DFT results

crystal	symmetry	case	method	result
MgSiAs0.733P1.267	I-42d, #122	random solid solution	r²SCAN	ΔEf -0.48 eV/atom
monoclinic F8MgZn3	Cm, #8	(110)-oriented surface, F termination above F and Mg and, on the other side, F termination above F and Zn	r²SCAN	γ_avg 0.42 J m-2; average isotropic surface stress (positive = tensile) 0.9 N/m
triclinic In2SeTe3Zn	P1, #1	missing tellurium atom, site 1a at 0.64 0.14 0.26, in the growth that favours it most	r2SCAN+rVV10 with HSE06 band edges	defect formation energy at the valence band maximum (q = +2) 1.22 eV; defect formation energy at the valence band maximum (q = +1) 2.20 eV; defect formation energy at the valence band maximum (q = 0) 1.60 eV; defect formation energy at the valence band maximum (q = -1) 3.13 eV; defect formation energy at the valence band maximum (q = -2) 4.44 eV; defect formation energy at the valence band maximum (q = -3) 6.79 eV
orthorhombic AsTa2	Pnnm, #58	(100)-oriented surface, a half layer of As termination above TaAs, Ta, Ta, AsTa2, Ta, Ta, AsTa2, Ta, Ta, TaAs and 2 As	r²SCAN	surface relaxation Δz of the outer As atoms (relative to the slab center, outward positive) 0.07 Å
dittmarite-type KMgPO4·H2O	-	(100)-oriented surface, O termination above H	r²SCAN	γ_surf 0.65 J m-2
tetragonal Ca2N2Zn	I4/mmm, #139	calcium-on-zinc antisite defect, in the growth that favours it most	r2SCAN with HSE06 band edges	formation energy (EF = Eg/2) 2.01 eV
In3GaO6	R-3	Mg on Ga's site, site 3a at 0 0 0, in the growth that favours it most	r2SCAN with HSE06 band edges	defect formation energy at the valence band maximum (q = +1) 2.28 eV; defect formation energy at the valence band maximum (q = 0) 2.33 eV; defect formation energy at the valence band maximum (q = -1) 3.08 eV
tetragonal SiVZr	P4/nmm, #129	paired V-on-Zr and Zr-on-V antisites, charge: 0	r²SCAN	defect formation energy E_form of a closely spaced antisite pair 2.20 eV
Co2Mn0.75Zr0.25Sn	Fm-3m, #225	random solid solution	r²SCAN	average magnitude of the local Co spin moment (atomic spheres) 1.04 μ_B; average magnitude of the local Mn spin moment (atomic spheres) 3.47 μ_B; average magnitude of the local Zr spin moment (atomic spheres) 0.22 μ_B
cubic AgTe3	Im-3m, #229	(100)-oriented surface, AgTe3 termination above AgTe3	r2SCAN+rVV10	direction-averaged surface stress (tensile positive) 0.1 N/m
tetragonal As4BeSi2Zn	I-4, #82	missing beryllium atom, in the growth that favours it most	r2SCAN with HSE06 band edges	defect formation energy at the valence band maximum (q = +2) 2.48 eV; defect formation energy at the valence band maximum (q = 0) 2.09 eV; defect formation energy at the valence band maximum (q = -1) 2.31 eV; defect formation energy at the valence band maximum (q = -2) 2.82 eV
orthorhombic CaGe	Cmcm, #63	neutral missing calcium atom, Ca-rich	r²SCAN	formation energy before relaxation 2.22 eV